Crystal  Symmetry  System  Functional  Remark  Result  measured
AsCa3Sb  Pmm2  -  PBE  doubtful  mean electronic relative permittivity 6.686; long-wavelength refractive index (mean over directions) 2.586  -
InN4Sc2Y  I-4m2  -  PBE  doubtful  mean electronic relative permittivity 10.51; long-wavelength refractive index (mean over directions) 3.242  -
zinc-blende BP  F-43m  -4.5% biaxial strain in the (111) plane, other dimensions held  PBE  -  mean electronic relative permittivity 9.206; long-wavelength refractive index (mean over directions) 3.034; birefringence (extraordinary less ordinary index) 0.059  unstrained BP (F-43m): refractive index = 3.26 (at 514.5 nm, 298 K, Brewster angle); unstrained BP (zinc-blende, F-43m): electronic permittivity = 8.2
F4MgZn  Cmmm  -  PBE  -  mean electronic relative permittivity 2.218  -